Computed values

Formula & System & Method & Remark & Activation energy (E$_{a}$) relative to the adsorbed reactant state [eV] \\
\hline
reaction Ir(cod)(Cp)* → Ir(cyclo[CCHCHCHCH])(cod)* + H* on Ir(211) precovered with 7.7 NH per nm² & 1.82 nm² cell, cod: 1,5-cyclooctadiene & rev-vdW-DF2 & this method missed its lab check on clean surfaces' barriers; an adsorbate's ring lies on the surface, and has nearly left its metal & 0.86 \\